Calculated properties

Compound & System & Theory & Remark & Result \\
\hline
Si nitride Si-N bond cleavage by HF₂⁻ (Si(NH₂)₂F-NHSiH₃ cluster, aqueous phase) & 1 further explicit water, etchant at 1 mol/L, associative path & ωB97M-V/C-PCM//B3LYP-D4 & this method missed its lab check; with so few waters the separated reactants lie too high, so the etchant seems too reactive & Gibbs energy change ΔG for forming the prereaction complex from the separated reactants at 25 °C 27.6 kJ mol⁻¹; ΔG‡(TS1) vs. separated reactants (Si–F formation + H transfer, 25 °C) 44.8 kJ mol⁻¹; Gibbs energy change from the separated reactants to the first intermediate (adduct) at 25 °C 17.0 kJ mol⁻¹; ΔG of the second intermediate vs. separated reactants (adduct, 25 °C) -6.8 kJ mol⁻¹; Gibbs energy of the third activated complex (Si-F bond forming) minus the summed Gibbs energies of the individual reactants at 25 °C 34.5 kJ mol⁻¹; free energy of adduct intermediate IM3 with respect to the isolated reactants at 25 °C -13.1 kJ mol⁻¹ \\
reaction of HF(aq) with the silicon nitride model cage Si₄(NH)₆ that breaks the Si–N bond of SiF-NH at one corner (remaining corners terminated with H) & 3 further explicit waters, etchant at 1 mol/L, associative path & PBE0-D3(BJ)/SMD//B3LYP-D4 & this method missed its lab check & Gibbs energy change ΔG for forming the prereaction complex from the separated reactants at 25 °C 10.6 kJ mol⁻¹; first transition-state free energy referenced to the reactants at infinite separation (silicon–fluorine bond formation, 25 °C) 36.5 kJ mol⁻¹; Gibbs energy change from the separated reactants to the first intermediate (adduct) at 25 °C -48.5 kJ mol⁻¹; ΔG of the second intermediate vs. separated reactants (adduct, 25 °C) -44.1 kJ mol⁻¹; G_rel of the product complex (25 °C, reference: infinitely separated reactants) -113.7 kJ mol⁻¹ \\